magnesium zinc oxide (MgZnO2) [R-3m, rhombohedral] by DFT (PBEsol) -> static relative permittivity 16.9